Computed values

According to RPBE, Al diffusion in bulk hcp Ru (remark: the same calculation in r2SCAN missed its lab check) has an E(substitutional Al) − E(most stable Al state there) of 0.00 eV and a ΔE(Al_Ru–V_Ru) vs. the lowest-energy Al configuration there of 2.46 eV.
According to GGA-PBEsol, bulk diffusion of Al in fcc Ir (remark: the same calculation in r2SCAN missed its lab check) has an E(substitutional Al) − E(most stable Al state there) of 0.00 eV and a ΔE(Al_Ir–V_Ir) vs. the lowest-energy Al configuration there of 1.85 eV.